When P on Ga's site in luzonite Ga3AlAs4 (P-43m) (an ordered alloy, in the growth that favours it most, with chemical potentials relative to the elements of -0.24 eV for P and -0.9 eV for Ga) is calculated with r2SCAN with HSE06 band edges (remark: not checked against measurements), the E_f(q = +2, EF = E_VBM) is 0.61 eV, the E_f(q = +1, EF = E_VBM) is 1.24 eV, the E_f(q = 0, EF = E_VBM) is 2.23 eV, the E_f(q = -1, EF = E_VBM) is 3.80 eV and the midgap formation energy is 2.07 eV.

When a bismuth substitutional on cadmium in hexagonal cadmium selenide (optimal growth conditions for doping, Bi at 0 eV and Cd at -0.72 eV on a chemical-potential scale where the pure elements are 0) is calculated with r2SCAN+rVV10 with HSE06 band edges (remark: not converged with the cell's size; not checked against measurements), the E_f(q = +2, EF = E_VBM) is -0.14 eV.

When a scandium substitutional on zinc in ordered Mg0.5Zn0.5O (Pmc2_1) (alloy with ordered site occupancies, growth conditions best suited to forming the defect, μ_Sc − μ_Sc(elemental) = -4.73 eV, μ_Zn − μ_Zn(elemental) = 0 eV) is calculated with r2SCAN with HSE06 band edges + a hydrogenic model with r2SCAN's band mass (remark: the host itself is unstable; the chemical potentials are unsure; not checked against measurements), the E_f(q = 0, EF = E_VBM) is 1.41 eV.

We ran r2SCAN with HSE06 band edges on an iridium substitutional on silicon in zircon-type ZrSiO4 (optimal growth conditions for doping, Ir at -0.66 eV and Si at -7.11 eV on a chemical-potential scale where the pure elements are 0) (remark: not converged with the cell's size; not checked against measurements) and found that its E_f(q = +3, EF = E_VBM) is -0.62 eV, its E_f(q = +2, EF = E_VBM) is -0.03 eV, its E_f(q = +1, EF = E_VBM) is 1.35 eV, its E_f(q = 0, EF = E_VBM) is 3.68 eV, its E_f(q = -1, EF = E_VBM) is 7.55 eV and its E_f(q = -2, EF = E_VBM) is 12.10 eV.